Calculated properties

Formula  Case  Functional  Remark  Initial-state O 1s binding-energy shift (relative to its element's mean in the defect-free film) [eV]  Initial-state O 1s binding-energy shift (relative to the same atom without the defect) [eV]
InGaZnO$_4$ in the amorphous state  O atom (bonded to 1 In and 3 Zn; 3.48 Å from the defect) at an O vacancy holding one H (charge -1; as H on metal; the missing O was bonded to 1 Ga and 2 Zn; nearest metals Zn at 1.9 Å, Ga at 2.0 Å, Zn at 2.1 Å, Ga at 2.6 Å and Zn at 2.9 Å)  DFT-r2SCAN  not checked against measurements; a learned potential made the glass; metals trap two of the electrons, and in HSE06 such forms are almost never as stable as charge +1; includes a lasting rearrangement of the glass; without the cell's charged background, about 0.2 eV higher per unit of positive charge; with the core hole its sign may differ  0.42  0.21